Computed values

| crystal | system | functional | remark | highest overall climb for the wall to pass the defect (easier direction) [eV] | highest overall climb for the wall to pass the defect (harder direction) [eV] |
|---|---|---|---|---|---|
| N_O at the 90° head-to-tail (101) DW in tetragonal PbTiO3 | -1 charge state, defect on the (0, 0.5, 0.5) site of the nonpolar parent phase's unit cell, one defect for every 89 Å² of wall | r2SCAN+rVV10 | not checked against measurements; the periodic cell distorts the wall's potential step; uncorrected for its images' field, which can attract the wall; a lower bound | 0.163 | 0.237 |